Calculations on Nb₅ReRu₄ (space group #166) with GGA-PBE yield a heat of formation of -0.21 eV per atom.

Calculations on SrPdIn (space group #62) with r2SCAN+rVV10 yield a heat of formation of -0.71 eV per atom.